Simulation summary

crystal  case  theory  remark  result
amorphous phase of InGaZnO4 (270 K/ps quench)  O atom (neighbours Ga at 1.90 Å (which has 5 O), Ga at 2.04 Å (5 O), In at 2.12 Å (6 O), In at 2.30 Å (6 O)), defect-free, quenched sample 7, 1 eV broadening, energy scale calibrated to ZnO's measured peak  LAK with a full core hole on r2SCAN geometries  such values missed their lab check; a learned potential made the glass  rising-edge energy at 0.25 Mb in the O K-edge absorption spectrum 532.27 eV; centroid energy of the O K-edge absorption spectrum between 528 and 548 eV 538.90 eV; O K-edge XANES peak energy (peak 1 of 2) 534.2 eV; hν at the 2nd of 2 O K-edge absorption maxima 540.9 eV
amorphous In-Ga-Zn oxide (In:Ga:Zn = 2:3:1)  O atom (neighbours Ga at 1.94 Å (which has 5 O), Ga at 2.06 Å (5 O), In at 2.23 Å (5 O), In at 2.37 Å (6 O)), defect-free, quenched sample 8, 1 eV broadening, energy scale calibrated to ZnO's measured peak  r2SCAN with a full core hole  such values missed their lab check; a learned potential made the glass  rising-edge energy at 0.25 Mb in the O K-edge absorption spectrum 532.12 eV; centroid energy of the O K-edge absorption spectrum between 528 and 548 eV 538.50 eV; O K-edge XANES peak energy (peak 1 of 4) 533.9 eV; hν at the 2nd of 4 O K-edge absorption maxima 536.5 eV; energy of the 3rd of 4 peaks in the O K-edge XAS spectrum 540.6 eV; E_peak (O K-edge XAS, peak 4 of 4) 544.7 eV
amorphous In-Ga mixed oxide with a molar In-to-Ga ratio of 1:5  O atom (neighbours Ga at 1.85 Å (which has 4 O), Ga at 1.97 Å (5 O), In at 2.07 Å (4 O)), defect-free, quenched sample 7, 1 eV broadening, energy scale calibrated to ZnO's measured peak  r2SCAN with half a core hole  such values missed their lab check; a learned potential made the glass  rising-edge energy at 0.25 Mb in the O K-edge absorption spectrum 531.69 eV; centroid energy of the O K-edge absorption spectrum between 528 and 548 eV 538.96 eV; O K-edge XANES peak energy (peak 1 of 2) 535.0 eV; hν at the 2nd of 2 O K-edge absorption maxima 539.4 eV
amorphous Ga-Zn mixed oxide with a molar Ga-to-Zn ratio of 5:1  O atom (neighbours Ga at 1.89 Å (which has 4 O), Ga at 1.93 Å (4 O), Ga at 1.94 Å (4 O); 2.22 Å from the defect) at an O vacancy (charge +2; the missing O was bonded to 3 Ga; nearest metals Ga at 2.2 Å, Ga at 2.3 Å, Ga at 2.4 Å, Ga at 2.9 Å and Ga at 3.3 Å), 1 eV broadening, energy scale calibrated to ZnO's measured peak  LAK with a full core hole on r2SCAN geometries  such values missed their lab check; a learned potential made the glass  rising-edge energy at 0.25 Mb in the O K-edge absorption spectrum 532.86 eV; centroid energy of the O K-edge absorption spectrum between 528 and 548 eV 538.30 eV; O K-edge XANES peak energy (peak 1 of 2) 534.3 eV; hν at the 2nd of 2 O K-edge absorption maxima 544.1 eV
amorphous oxide with a metal composition of In:Ga:Zn = 2:1:2  O atom (neighbours Ga at 1.90 Å (which has 4 O), Zn at 1.96 Å (4 O), Zn at 2.02 Å (4 O), In at 2.42 Å (5 O)), defect-free, quenched sample 7, 1 eV broadening, energy scale calibrated to ZnO's measured peak  r2SCAN with a full core hole  such values missed their lab check; a learned potential made the glass  rising-edge energy at 0.25 Mb in the O K-edge absorption spectrum 532.13 eV; centroid energy of the O K-edge absorption spectrum between 528 and 548 eV 538.56 eV; O K-edge XANES peak energy (peak 1 of 3) 534.3 eV; hν at the 2nd of 3 O K-edge absorption maxima 537.8 eV; energy of the 3rd of 3 peaks in the O K-edge XAS spectrum 545.0 eV
amorphous In-Ga oxide (In:Ga = 2:1)  O atom (neighbours Ga at 1.94 Å (which has 5 O), Ga at 2.07 Å (5 O), In at 2.08 Å (5 O), In at 2.36 Å (6 O)), defect-free, quenched sample 4, 1 eV broadening, energy scale calibrated to ZnO's measured peak  LAK with a full core hole on r2SCAN geometries  such values missed their lab check; a learned potential made the glass  rising-edge energy at 0.25 Mb in the O K-edge absorption spectrum 531.90 eV; centroid energy of the O K-edge absorption spectrum between 528 and 548 eV 538.66 eV; O K-edge XANES peak energy (peak 1 of 3) 534.4 eV; hν at the 2nd of 3 O K-edge absorption maxima 537.6 eV; energy of the 3rd of 3 peaks in the O K-edge XAS spectrum 540.8 eV
amorphous Ga-Zn mixed oxide with a molar Ga-to-Zn ratio of 2:1  O atom (neighbours Ga at 1.84 Å (which has 5 O), Zn at 1.90 Å (4 O), Zn at 1.93 Å (3 O)), defect-free, quenched sample 8, 1 eV broadening, energy scale calibrated to ZnO's measured peak  r2SCAN with half a core hole  such values missed their lab check; a learned potential made the glass  rising-edge energy at 0.25 Mb in the O K-edge absorption spectrum 532.00 eV; centroid energy of the O K-edge absorption spectrum between 528 and 548 eV 539.21 eV; O K-edge XANES peak energy (peak 1 of 2) 537.4 eV; hν at the 2nd of 2 O K-edge absorption maxima 546.9 eV
amorphous Ga-Zn mixed oxide with a molar Ga-to-Zn ratio of 1:5  O atom (neighbours Zn at 1.89 Å (which has 4 O), Zn at 1.91 Å (4 O), Zn at 1.92 Å (4 O)), defect-free, quenched sample 6, 1 eV broadening, energy scale calibrated to ZnO's measured peak  r2SCAN with a full core hole  such values missed their lab check; a learned potential made the glass  rising-edge energy at 0.25 Mb in the O K-edge absorption spectrum 531.64 eV; centroid energy of the O K-edge absorption spectrum between 528 and 548 eV 538.54 eV; O K-edge XANES peak energy (peak 1 of 2) 534.0 eV; hν at the 2nd of 2 O K-edge absorption maxima 544.9 eV
amorphous In-Zn mixed oxide with a molar In-to-Zn ratio of 5:1  O atom (neighbours Zn at 1.95 Å (which has 4 O), In at 2.16 Å (5 O), In at 2.17 Å (6 O), In at 2.47 Å (5 O)), defect-free, quenched sample 5, 1 eV broadening, energy scale calibrated to ZnO's measured peak  r2SCAN with a full core hole  such values missed their lab check; a learned potential made the glass  rising-edge energy at 0.25 Mb in the O K-edge absorption spectrum 531.71 eV; centroid energy of the O K-edge absorption spectrum between 528 and 548 eV 538.24 eV; O K-edge XANES peak energy (peak 1 of 3) 534.1 eV; hν at the 2nd of 3 O K-edge absorption maxima 538.5 eV; energy of the 3rd of 3 peaks in the O K-edge XAS spectrum 546.7 eV
amorphous In-Ga mixed oxide with a molar In-to-Ga ratio of 3:1  O atom (of a hydroxyl; neighbours In at 2.19 Å (which has 5 O), In at 2.21 Å (6 O); H at 0.972 Å; 0.97 Å from the defect) at interstitial H (charge +1; as a hydroxyl; nearest metals In at 2.4 Å, In at 2.6 Å, Ga at 2.8 Å, In at 2.8 Å and In at 3.0 Å), 1 eV broadening, energy scale calibrated to ZnO's measured peak  r2SCAN with a full core hole  such values missed their lab check; a learned potential made the glass; includes a lasting rearrangement of the glass  rising-edge energy at 0.25 Mb in the O K-edge absorption spectrum 533.10 eV; centroid energy of the O K-edge absorption spectrum between 528 and 548 eV 539.07 eV; O K-edge XANES peak energy (peak 1 of 2) 535.4 eV; hν at the 2nd of 2 O K-edge absorption maxima 538.2 eV
amorphous Ga2O3  O atom (neighbours Ga at 1.84 Å (which has 4 O), Ga at 1.88 Å (5 O), Ga at 1.95 Å (6 O)), defect-free, quenched sample 6, 1 eV broadening, energy scale calibrated to ZnO's measured peak  r2SCAN with half a core hole  such values missed their lab check; a learned potential made the glass  rising-edge energy at 0.25 Mb in the O K-edge absorption spectrum 533.13 eV; centroid energy of the O K-edge absorption spectrum between 528 and 548 eV 539.46 eV; O K-edge XANES peak energy (peak 1 of 2) 534.9 eV; hν at the 2nd of 2 O K-edge absorption maxima 539.2 eV
amorphous Ga-Zn mixed oxide with a molar Ga-to-Zn ratio of 1:1  O atom (of a hydroxyl; neighbours Zn at 2.04 Å (which has 4 O), Zn at 2.08 Å (4 O), Zn at 2.15 Å (4 O); H at 0.983 Å; 0.98 Å from the defect) at interstitial H (charge +1; as a hydroxyl; nearest metals Zn at 2.4 Å, Zn at 2.5 Å, Zn at 2.5 Å, Ga at 3.0 Å and Zn at 3.0 Å), 1 eV broadening, energy scale calibrated to ZnO's measured peak  r2SCAN with a full core hole  such values missed their lab check; a learned potential made the glass  rising-edge energy at 0.25 Mb in the O K-edge absorption spectrum 533.92 eV; centroid energy of the O K-edge absorption spectrum between 528 and 548 eV 539.08 eV; O K-edge XANES peak energy (peak 1 of 2) 537.1 eV; hν at the 2nd of 2 O K-edge absorption maxima 540.8 eV